Simulation summary

| Crystal | Space group | System | Method | Cell volume per atom [Å^3/atom] |
|---|---|---|---|---|
| Ga1 In3 S1 Se3 | Cm, monoclinic | +1.5% uniaxial strain along [001] | LDA | 26.4 |
| TiMo | Cmmm | - | PBEsol | 15.4 |
| Hg2 S1 Se2 Zn1 | P3m1, trigonal | - | HSE06 | 26.1 |
| K2CaTiS4 | P2/m | - | vdW-DF2 | 25.1 |
| Mg2 Ni1 Zn1 | P4/mmm, tetragonal | - | PET-OMat-S (machine-learned potential) | 15.7 |
| Al3 Rh1 Ru2 | Cmmm, orthorhombic | - | r2SCAN | 13.2 |
| GaAt3 | C2/m | - | r2SCAN+D3(BJ) | 39.4 |
| In2 P1 Sb1 | I-42d, tetragonal | - | r2SCAN | 30.1 |